[rev-vdW-DF2] Ru(0001) with subsurface interstitial O, 1.7 O atoms/nm², most stable site up to 2.15 Å deep: perpendicular height of oxygen measured from the outermost atoms of the clean surface = -1.11 angstrom, r(O–nearest Ru) = 1.85 angstrom, O Bader charge = -0.87 e
[ωB97M-V/SMD//B3LYP-D4] the aqueous cleavage of the Si-O bond of Si(OH)-O at a corner of the prism Si6O9, on the edge between its two triangles, whose other corners bear H (a cluster model of SiO2) by F⁻, 3 further explicit waters, etchant at 1 mol/L, associative path (remark: this method missed its lab check; the change with temperature is unreliable): largest free energy barrier at 80 °C measured from the reactants or any preceding minimum = 71.1 kJ/mol, log10 of the reaction rate per bond in 1/s from the Eyring equation at 80 °C with 1 M etchant = 2.3
[RPBE ΔSCF on r²SCAN+rVV10 geometries] clean C54 TiSi2(001) surface, surface Ti atom (bonded to 8 Si, and to C of the adsorbate; level with the adsorbate-free surface's top heavy atom) beside intact adsorbed pyridine, coverage 0.64 per nm² (remark: its lab check passed, but had no case like this; the thin slab distorts; the surface is metastable, as it has a lower form): ΔEB(Ti 2p3/2) relative to the substrate line = 0.46 eV
[scalar-relativistic CCSD(T)] isolated neutral Cu–Os atom pair, lowest electronic state found, relative to the separate atoms (remark: not checked against measurements; lacks spin-orbit coupling, which matters here): V(r = 1 Å) = 153.2 eV, V(r = 1.1 Å) = 94.04 eV, V(r = 1.2 Å) = 58.12 eV, V(r = 1.3 Å) = 36.13 eV, V(r = 1.4 Å) = 22.63 eV, V(r = 1.5 Å) = 14.26 eV
[r2SCAN] antipolar orthorhombic (Pbca) HfO2 with Al on 12.5% of the cation sites and F on 6.25% of the anion sites, stress-free, one quasi-random Hf28Al4O60F4 cell (remark: not checked against measurements; a more distorted form of the stress-free polar phase is lower): E − E_Pca2_1 = 2.7 meV per formula unit
[scalar-relativistic r²SCAN] isolated neutral H–Ar atom pair, lowest electronic state found, the interaction energy over the bare nuclei's repulsion (remark: not checked against measurements): screening function at an interatomic distance of 1.2 Å = 0.0164, screening function at an interatomic distance of 1.3 Å = 0.0133, screening function at an interatomic distance of 1.4 Å = 0.0107, screening function at an interatomic distance of 1.5 Å = 0.00852, screening function at an interatomic distance of 1.6 Å = 0.00672, screening function at an interatomic distance of 1.8 Å = 0.00407
[r²SCAN+rVV10] one Hf atom on free-standing pristine monolayer GaSe (remark: this method missed its lab check; the highest hop lies on one face, not in the crossing): saddle-point energy for passing through, measured from the free-atom limit = -0.98 eV, energy change on moving one Hf atom from the bulk to the transition state for crossing the sheet = 5.70 eV
[HSE06 ΔSCF on r²SCAN+rVV10 geometries] SiO2(101) (α-cristobalite, single SiOH: 4.9 nm⁻²), Mo atom (in ClH3MoO3; bonded to 3 O and Cl, and to 2 O of the surface) of the adsorbed product of the step O-MoCl2(OH)2* + H2O → O-MoCl(OH)3* + HCl (earlier: MoCl5 binds at O-H and loses Cl as HCl, then H2O replaces the grafted group's Cl with OH, releasing HCl (twice)), coverage 0.61 per nm² (remark: not checked against measurements; the product may have lower forms; about the mean of a spin-split line; functionals disagree widely; less sure for a transition metal in a compound): core-level Mo 3d5/2 binding-energy shift (relative to Mo bonded to 6 C in gaseous hexacarbonylmolybdenum) = 3.98 eV
[PBEsol on r²SCAN+rVV10 geometries] free-standing (101) slab of polar orthorhombic (Pca21) ZrO2 with 8 cation layers, polar axis c, with 2 H2O taken up on each face per 37 Å² cell (remark: the same calculation in r2SCAN+rVV10 missed its lab check; includes the effect of the field from its faces' net charge; it may have no barrier to the lower form; only metastable): ΔE_ads per H2O vs. the bare slab (exothermic if negative) = -1.624 eV
[r2SCAN] amorphous In-Ga-Zn oxide (In:Ga:Zn = 2:1:2), O atom (bonded to 1 In, 1 Ga and 2 Zn; 3.52 Å from the defect) at an O vacancy (charge 0; the missing O was bonded to 2 In and 2 Zn; nearest metals Zn at 1.6 Å, Zn at 1.7 Å, In at 1.9 Å, In at 2.6 Å and Ga at 3.4 Å) (remark: not checked against measurements; a learned potential made the glass; with the core hole its sign may differ): initial-state oxygen 1s core-electron binding energy minus its mean value in the film without defects = -0.02 eV, O 1s binding energy shift in the initial-state approximation, relative to the same atom without the defect = -0.16 eV
[optB88-vdW//rev-vdW-DF2] cod adsorbed on Rh(111), cod: 1,5-cyclooctadiene (remark: the same calculation in rev-vdW-DF2 missed its lab check): surface binding energy of the adsorbate, Eb (negative if bound) = -1.95 eV, formation energy referenced to gas-phase CH4 and H2 = 6.17 eV
[harmonic transition-state theory on RPBE//rev-vdW-DF2] reaction Mo(N(CH3)2)* → Mo(CH3NCH2)* + H* on Mo(321): decadic logarithm of the forward rate coefficient in s⁻¹ at 200 °C = 7.9, decadic logarithm of the forward rate coefficient in s⁻¹ at 300 °C = 8.7, decadic logarithm of the forward rate coefficient in s⁻¹ at 400 °C = 9.3, log10 of the backward rate constant in site⁻¹ s⁻¹ at 300 °C and unit coverages = 2.2
[PBEsol ΔSCF on r²SCAN+rVV10 geometries] fluorinated monoclinic HfO2(-111), with 18.3 F per nm², C atom (bonded to O and Mo; one of 6 alike) of intact adsorbed Mo(CO)6, coverage 0.76 per nm² (remark: not checked against measurements; the surface is metastable, as it has a lower form; a bond of the surface opens): core-level C 1s binding-energy shift (relative to C bonded to O and Mo in gaseous hexacarbonylmolybdenum) = -0.17 eV
[ωB97M-V/SMD//B3LYP-D4] the aqueous cleavage of the Si-N bond of Si(OH)3-NHSiH3 (a cluster model of silicon nitride) by water (helped by F⁻), 3 further explicit waters, etchant at 1 mol/L, direct path with no adduct (remark: this method missed its lab check; ωB97M-V's Si-N barriers are far below those from measured etch rates): gas-phase electronic energy term in the Gibbs free energy barrier ΔG‡ at 25 °C = -22.6 kJ/mol, implicit solvation term in ΔG‡ (25 °C) = 41.8 kJ/mol, ZPE contribution to ΔG‡ at 25 °C = 2.7 kJ/mol, finite-temperature enthalpy correction to the Gibbs free energy barrier (without ZPVE) at 25 °C = -0.9 kJ/mol, ΔG‡ − ΔH‡ at 25 °C (entropic term, −TΔS‡) = 54.0 kJ/mol
[HSE06-D3(BJ)//r²SCAN+rVV10] amorphous TiO2 with 4.1 OH per 100 Å² of surface, reaction [C4H10O3P]H* + Hf(NMe2)4 → [C4H10O3P]Hf(NMe2)3* + HNMe2 (Hf(NMe2)4 = tetrakis(dimethylamido)hafnium) at a full inhibitor layer of butylphosphonic acid (bound by BuPO3H2 + OH* → PC4H10O3* + H2O; 3.4 per nm²), 1.46 nm² cell (remark: not checked against measurements; from a constrained structure, not a true saddle; one patch of a glass that a learned potential made): ETS relative to the separated reactants = -1.11 eV
[HSE06 ΔSCF on r²SCAN+rVV10 geometries] Si(100)-(2×1) with one OH and one H coadsorbed on each dimer in a non-alternating arrangement along the row, C atom (in C12H33HfN4; bonded to 2 H, N and C; C-N 1.45 Å, C-C 1.53 Å; one of 3 alike) of reacted Hf(NEtMe)4 (turned into C12H33HfN4 (with H from the slab, on O)), coverage 0.42 per nm² (remark: not checked against measurements; other products may be lower): C 1s XPS peak shift in binding energy, referenced to C with bonds to 2 H, N and C in Hf(NEtMe)4 vapour = -0.58 eV
[scalar-relativistic r²SCAN] isolated neutral Co–Y atom pair, lowest electronic state found, head-on collision, by centre-of-mass energy (remark: not checked against measurements): minimum interatomic separation R_min in a collision at 300 eV = 0.796 angstrom, minimum interatomic separation R_min in a collision at 1000 eV = 0.591 angstrom, minimum interatomic separation R_min in a collision at 3000 eV = 0.411 angstrom
[RPBE//rev-vdW-DF2] Al(N(CH3)2)2F(ad) → Al(N(CH3)2)F(ad) + N(CH3)2(ad) on RhAl(110) (Al/Rh-terminated) (remark: this method puts whole depositions too far uphill): ΔE of reaction with adsorbates at infinite separation = 0.24 eV
[r2SCAN] wz-AlN:Mg,Si with 8.33% Mg and 8.33% Si as percentages of all cation sites, (0001) film at +1% biaxial strain, one quasi-random Al40Mg4Si4N48 cell, single domain (remark: not checked against measurements): e33 = 1.63 C/m², e31 = -0.51 C/m², e15 = -0.23 C/m², substrate-clamped piezoelectric coefficient (e31,f) = -1.01 C/m²
[HISS] zinc blende Si0.5Ge0.5 (F-43m), Ge monovacancy, an ordered alloy, net spin 1 μB at charge -1 and 2 μB at charge -2 (remark: the same atoms are lower as another defect; the spin is unsure; a lower electronic state was found; such values missed their lab check): PL band width W(0 K) for hole capture by the -2 state = 0.11 eV
[ωB97M-V//ωB97X-D3(BJ)] gaseous Ni(OMe)2, name: dimethoxonickel (remark: not checked against measurements; spin-contaminated): ionization energy without geometry relaxation = 9.43 eV
[r²SCAN+rVV10] amorphous Si3N4, surface groups: 4.3 NH2/nm² + 4.3 NH/nm², full inhibitor layer of (3-aminopropyl)triethoxysilane (bound by APTES → SiC9H22NO3* + H*, opening a bond of the surface), 1.16 nm² cell, 1.7 molecules per nm² (remark: one patch of a glass that a learned potential made; sensitive to the site; the slab has a lower form; this layer may not form): mean nitrogen-silicon bond length to the surface = 1.72 angstrom, average Bader partial charge of the largest surface-bound fragment of a molecule = -0.82 e, dipole moment change per cell with respect to the uninhibited surface (positive end outward = positive) = 0.00 e Å
[a collision-limit estimate on r²SCAN-D4//PBE0-D3(BJ)] gas-phase reaction TiCl4(OMe2) → TiCl4 + Me2O (remark: not checked against measurements; at the collision or kT/h limit): log10 of an upper bound on the high-pressure rate constant in s⁻¹ at 200 °C = 13.0
[r2SCAN] amorphous InGaZnO4 of low density (4.75 g/cm³), 11 O atoms (those within 4 Å of the defect) at an O vacancy (charge 0; the missing O was bonded to 1 In, 1 Ga and 1 Zn; nearest metals In at 1.5 Å, Zn at 1.7 Å, Ga at 2.7 Å, Zn at 2.9 Å and Zn at 3.5 Å) (remark: not checked against measurements; a learned potential made the glass; includes a lasting rearrangement of the glass): initial-state ⟨EB(defect) − EB(no defect)⟩ for the O 1s level of the same atoms = -0.29 eV